First-principles data

## monoclinic La2Ir2Ga3Sb3 (Cm), +2% biaxial strain in the (001) plane
PET-MAD-S 1.6 (machine-learned potential) results
strain energy per atom: 7.067 meV per atom
average of the two in-plane principal stresses (tension taken as positive): 2.449 GPa